Simulation summary

* ZrOS (zirconium oxysulfide) in P2$_1$3, (001) surface plane, 8.5 Å thick film: DFT (LDA) electron affinity 3.1 eV
* GeTe$_4$Zr(110) surface in Cmc2$_1$, 3.8 Å thick film: DFT-PBEsol electron affinity 4.0 eV